compound	system	functional	remark	average H–O ICOHP of added H bonded to 1 O [eV]	mean hydrogen–oxygen bond order (ICOBI) for added hydrogen bound to 1 O
rearranged form of fluorinated α-Al2O3(1-102), with terminal F and bridging F, after adsorbing 1.6 HF per nm²	1.22 nm² cell	r²SCAN+rVV10	a rebuilt layer, which a real surface needn't reach; from a provisional projection	-9.42	0.78